Cs2WO2S2 [C2/c] (-2.25% biaxial strain in the (001) plane, other dimensions held) was studied in r2SCAN, where its lowest optical phonon frequency at Γ (imaginary shown as negative) equals 24.36 cm-1, its mean electronic dielectric constant ε$_∞$ equals 3.209 and its static refractive index n(0) averaged over directions equals 1.791. Within HSE12, AlGaS$_2$Se [Cm, no. 8] ((100) in-plane biaxial strain of +1%, no out-of-plane cell relaxation) is found to have a computed band gap E$_g$ of 3.28 eV. Within PET-OMAD-S (machine-learned potential), AlGaSb$_2$ [I-42d, no. 122] is found to have a Hill-averaged shear modulus G$_H$ of 28.10 GPa, a Hill Young's modulus E$_H$ of 70.59 GPa, a relative total energy (P-4m2 phase taken as zero) of -0.19 meV per atom, an isotropic Poisson ratio (VRH) of 0.256, an empirically estimated Vickers hardness of 4.243 GPa and a polycrystalline longitudinal sound velocity of 4.182 km s⁻¹. As measured, Al0.5Ga0.5Sb (alloy, F-43m) has a Knoop hardness of 335 kgf/mm², or 3.29 GPa (polycrystal). Within PBEsol+SOC, CLa$_3$Sb [Pm-3m, no. 221] is found to have an electronic DOS in a window of about ±0.2 eV centered on the Fermi energy of 0.753 states/eV per atom.